{"formula": "non-crystalline SiO₂ with 4.1 surface OH groups per square nanometer", "case": "reaction [C2H3O2]* + Mo(cht)(CO)3 → [C2H3O2]Mo(cht)(CO)2* + CO (Mo(cht)(CO)3 = tricarbonyl(cycloheptatriene)molybdenum) at a full inhibitor layer of acetic acid (bound by AcOH + OH* → C2H3O2* + H2O; 3.4 per nm²), less one molecule per cell,, 1.45 nm² slab cell, gas phase at 10 Pa", "xc": "transition-state theory on r2SCAN+rVV10", "remark": "not checked against measurements; an unconfirmed saddle; one patch of a glass that a learned potential made; the slab has a lower form; with estimated vibrations", "base-10 logarithm of the per-site net rate in s⁻¹ at 150 °C, assuming no competing reactions": -11.8, "base-10 logarithm of the per-site net rate in s⁻¹ at 250 °C, assuming no competing reactions": -9.8, "base-10 logarithm of the per-site net rate in s⁻¹ at 350 °C, assuming no competing reactions": -8.3}